- AcKSe2 [R-3m], same cell size and shape as AcTlSe2: HSE06 computed band gap 3.31 eV
- ordered Mg0.6Zn0.4Se [I-4m2], under uniaxial strain of +1% in the [110] direction: TM computed band gap 2.22 eV
- Pb2SiGe3 [Cm], on the lattice of Sn2SiGe3: LDA computed band gap 0.00 eV
- Lu3SnC [Pm-3m], same cell size and shape as Sc3SnC: HSE06 computed band gap 0.00 eV
- ZrPt8 [I4/mmm], same cell size and shape as WPt8: HSE06 computed band gap 0.00 eV
- WTiC2 [Amm2]: HSE06 computed band gap 0.00 eV
- LaPdZnGe2 [I-4m2], biaxial ε_∥ = +2%, (110) plane: LDA+SOC computed band gap 0.00 eV
- AcAg2BS4 [I222], -1.2% uniaxial strain along [100]: TPSS computed band gap 0.72 eV
- ZrTi2Cu [P4/mmm]: r2SCAN+rVV10 computed band gap 0.00 eV
- HfZnAl2 [I4/mmm], same cell size and shape as TaZnAl2: PBEsol+SOC computed band gap 0.00 eV
- Lu4NbV3Si4 [I-42m]: BEEF-vdW computed band gap 0.00 eV
- Sc4GaB3O12 [P-1]: r²SCAN computed band gap 4.11 eV
- Y3Si2N3O4 [I-4m2]: HSE06 computed band gap 2.77 eV
- lithium thiophosphate [P-43m]: HSE06 computed band gap 4.30 eV
- niobium monosulfide [I41md]: HSE03 computed band gap 0.00 eV
- KAgTe [P4/nmm]: TPSSh computed band gap 1.48 eV
- KAgF2 [P63/mmc]: evGW0@r2SCAN computed band gap 4.94 eV
- orthorhombic potassium niobate, biaxial ε_∥ = -1.6%, (010) plane: WC computed band gap 2.08 eV
- AgZn3InS5 [P1]: DSH computed band gap 2.99 eV
- HfCoP [P-6m2]: HSE06 computed band gap 0.00 eV
- Rb2TlPO4 [Imm2], same cell size and shape as K2TlPO4: evGW@r2SCAN computed band gap 6.53 eV
- Ga4BSb5 [Imm2]: r2SCAN+rVV10 computed band gap 0.30 eV
- Sc2Ni2Si [Immm], -0.75% biaxial strain in the (001) plane: r²SCAN computed band gap 0.00 eV
- SiH3I [Pmn21], at p = 4.5 GPa: r2SCAN+D3(BJ) computed band gap 2.69 eV